First-principles data

1. amorphous mixed oxide of indium, gallium and zinc in the atomic proportions 4:2:3, In atom (bonded to 6 O; 3.13 Å from the defect) at interstitial H (charge -1; as H on metal; nearest metals Zn at 1.6 Å, In at 2.1 Å, In at 2.9 Å, In at 3.0 Å and In at 3.1 Å): DFT (r2SCAN) (remark: not checked against measurements; a learned potential made the glass; usually not the lowest form at this charge; without the cell's charged background, about 0.2 eV higher per unit of positive charge; with the core hole its sign may differ) initial-state In 1s core-level shift (CLS) from the mean In binding energy in the defect-free film -0.56 eV, In 1s binding energy shift in the initial-state approximation, relative to the same atom without the defect 0.00 eV